DFT results

Formula; Symmetry; Case; Method; Remark; E_f [eV]
Be12W; I4/mmm; neutral W vacancy, 52-atom cell, Be-rich; revTPSS; doubtful: it includes the strain energy of another functional's geometry; 1.98
BaAu2AlSn; P4/nmm; neutral Sn-on-Au antisite defect (SnAu) (4-fold site), 30-atom cell, from the pure elements; r2SCAN+D3(BJ)-ATM; -; 0.49
Ta2NbC3; P-3m1; neutral Nb vacancy, 48-atom cell, from the pure elements; r2SCAN+SOC; doubtful; 4.27
Sr8PtBi5; I-4; neutral Bi monovacancy (VBi) (site 2 of 2), 28-atom cell, from the pure elements; r²SCAN; -; 1.46